Simulation summary

Within r2SCAN+rVV10, orthorhombic perovskite-type NaTaO3(001) with a Rh(001) overlayer is found to have an equilibrium interfacial distance d_0 of 1.90 Å.
Within r2SCAN+rVV10, P63/mmc Cr2AlC(0001) deposited on R3m InSe(0001) (remark: this method failed a lab check: work of separation) is found to have a work of separation (WoS) of 1.77 J/m2.
Ga2O3(01−12) (corundum type) with a Co(0001) overlayer was studied in r2SCAN+rVV10 with HSE06 band edges, where its Schottky barrier to the conduction band equals 1.43 eV.
Within r2SCAN+rVV10, the Mg2Ga2Se5 bilayer (remark: this method failed a lab check: work of separation) is found to have a reversible work of separation per unit interface area of 0.255 J/m2.
the Y3Ge5/ZnS(001) interface was studied in r2SCAN with HSE06 band edges (remark: this method failed a lab check: a barrier's change between two contacts on one III–V crystal; this method failed a lab check: a barrier's change between two nitrides or other such compounds on Si or Ge), where its Schottky barrier to the conduction band equals 0.643 eV and its Schottky barrier to the valence band equals 2.72 eV.
Within r2SCAN+rVV10, Fm-3m MgS(100) deposited on Pnma GdGaO3(100) is found to have a work of separation (WoS) of 0.854 J/m2, a shortest film–substrate distance of 2.08 Å and an interface dipole barrier of 0.234 eV.
Within r2SCAN+rVV10 with HSE06 band edges, Pnnm CaBr2(100) on a F-43m InP(111)B substrate is found to have a valence-band edge of CaBr2 above that of InP of -2.36 eV and a conduction-band edge of CaBr2 above that of InP of 2.15 eV.
I4/mmm In(101) on P-4m2 InGaAs2(112) [zincblende (110)] was studied in r2SCAN+rVV10, where its shortest film–substrate distance equals 2.70 Å and its interface dipole barrier equals -0.693 eV.